isolated neutral H–Cd diatomic system, lowest electronic state found, classical scattering, repulsive part of the potential, vs. center-of-mass energy
functional: scalar-relativistic Hartree-Fock
remark: not checked against measurements
diffusion cross section at 100 eV: 1.08 Å²
diffusion cross section at 300 eV: 0.523 Å²
diffusion cross section at 1000 eV: 0.192 Å²
diffusion cross section at 3000 eV: 0.0614 Å²

isolated neutral Ti–Cs diatomic system, lowest electronic state found, classical scattering, repulsive part of the potential, vs. center-of-mass energy
functional: scalar-relativistic CCSD(T)
remark: not checked against measurements; a point of its curve is missing; less sure, as one determinant describes the pair poorly
diffusion cross section at 100 eV: 4.94 Å²
diffusion cross section at 300 eV: 2.97 Å²
diffusion cross section at 1000 eV: 1.50 Å²
diffusion cross section at 3000 eV: 0.767 Å²

isolated neutral Se–I diatomic system, lowest electronic state found, classical scattering, repulsive part of the potential, vs. center-of-mass energy
functional: scalar-relativistic LDA
remark: not checked against measurements
diffusion cross section at 100 eV: 5.12 Å²
diffusion cross section at 300 eV: 3.19 Å²
diffusion cross section at 1000 eV: 1.76 Å²
diffusion cross section at 3000 eV: 0.920 Å²

isolated neutral H–S diatomic system, lowest electronic state found, classical scattering, repulsive part of the potential, vs. center-of-mass energy
functional: scalar-relativistic ωB97M-V
remark: not checked against measurements
diffusion cross section at 100 eV: 0.736 Å²
diffusion cross section at 300 eV: 0.285 Å²
diffusion cross section at 1000 eV: 0.0786 Å²
diffusion cross section at 3000 eV: 0.0201 Å²

isolated neutral V–Ir diatomic system, lowest electronic state found, classical scattering, repulsive part of the potential, vs. center-of-mass energy
functional: scalar-relativistic MP2
remark: not checked against measurements; far from CCSD(T), as second order isn't enough
diffusion cross section at 100 eV: 3.91 Å²
diffusion cross section at 300 eV: 2.62 Å²
diffusion cross section at 1000 eV: 1.53 Å²
diffusion cross section at 3000 eV: 0.838 Å²

isolated neutral Hg–Tl diatomic system, lowest electronic state found, classical scattering, repulsive part of the potential, vs. center-of-mass energy
functional: scalar-relativistic Hartree-Fock
remark: not checked against measurements
diffusion cross section at 100 eV: 6.35 Å²
diffusion cross section at 300 eV: 4.21 Å²
diffusion cross section at 1000 eV: 2.46 Å²
diffusion cross section at 3000 eV: 1.41 Å²

isolated neutral Na–Te diatomic system, lowest electronic state found, classical scattering, repulsive part of the potential, vs. center-of-mass energy
functional: scalar-relativistic PBE0
remark: not checked against measurements
diffusion cross section at 100 eV: 3.65 Å²
diffusion cross section at 300 eV: 2.21 Å²
diffusion cross section at 1000 eV: 1.09 Å²

isolated neutral Ar–Hg diatomic system, lowest electronic state found, classical scattering, repulsive part of the potential, vs. center-of-mass energy
functional: scalar-relativistic MP2
remark: not checked against measurements
diffusion cross section at 100 eV: 4.59 Å²
diffusion cross section at 300 eV: 2.79 Å²
diffusion cross section at 1000 eV: 1.52 Å²

isolated neutral Ni–Ta diatomic system, lowest electronic state found, classical scattering, repulsive part of the potential, vs. center-of-mass energy
functional: scalar-relativistic MP2
remark: not checked against measurements; less sure, as one determinant describes the pair poorly; far from CCSD(T), as second order isn't enough
diffusion cross section at 100 eV: 3.91 Å²
diffusion cross section at 300 eV: 2.62 Å²

isolated neutral He–Pb diatomic system, lowest electronic state found, classical scattering, repulsive part of the potential, vs. center-of-mass energy
functional: scalar-relativistic r2SCAN
remark: not checked against measurements
diffusion cross section at 100 eV: 1.98 Å²
diffusion cross section at 300 eV: 1.01 Å²
diffusion cross section at 1000 eV: 0.429 Å²
diffusion cross section at 3000 eV: 0.170 Å²

isolated neutral He–Os diatomic system, lowest electronic state found, classical scattering, repulsive part of the potential, vs. center-of-mass energy
functional: scalar-relativistic Hartree-Fock
remark: not checked against measurements
diffusion cross section at 100 eV: 1.71 Å²
diffusion cross section at 300 eV: 0.910 Å²
diffusion cross section at 1000 eV: 0.396 Å²
diffusion cross section at 3000 eV: 0.159 Å²

isolated neutral C–Ga diatomic system, lowest electronic state found, classical scattering, repulsive part of the potential, vs. center-of-mass energy
functional: scalar-relativistic PBE0
remark: not checked against measurements
diffusion cross section at 100 eV: 2.11 Å²
diffusion cross section at 300 eV: 1.15 Å²
diffusion cross section at 1000 eV: 0.547 Å²
diffusion cross section at 3000 eV: 0.226 Å²

an isolated pair of neutral V and W atoms, lowest electronic state found, classical scattering by the repulsive part of the potential, by centre-of-mass energy
functional: scalar-relativistic ωB97M-V
remark: not checked against measurements
diffusion cross section at 100 eV: 3.82 Å²
diffusion cross section at 300 eV: 2.55 Å²
diffusion cross section at 1000 eV: 1.49 Å²
diffusion cross section at 3000 eV: 0.811 Å²

isolated neutral Be–S diatomic system, lowest electronic state found, classical scattering, repulsive part of the potential, vs. center-of-mass energy
functional: scalar-relativistic PBE0
remark: not checked against measurements
diffusion cross section at 100 eV: 1.67 Å²
diffusion cross section at 300 eV: 0.791 Å²
diffusion cross section at 1000 eV: 0.311 Å²
diffusion cross section at 3000 eV: 0.104 Å²

isolated neutral Cu–Ru diatomic system, lowest electronic state found, classical scattering, repulsive part of the potential, vs. center-of-mass energy
functional: scalar-relativistic ωB97M-V
remark: not checked against measurements
diffusion cross section at 100 eV: 3.92 Å²
diffusion cross section at 300 eV: 2.49 Å²
diffusion cross section at 1000 eV: 1.40 Å²
diffusion cross section at 3000 eV: 0.765 Å²

an isolated pair of neutral Te and Os atoms, lowest electronic state found, classical scattering by the repulsive part of the potential, by centre-of-mass energy
functional: scalar-relativistic CCSD(T)
remark: not checked against measurements
diffusion cross section at 100 eV: 5.70 Å²
diffusion cross section at 300 eV: 3.76 Å²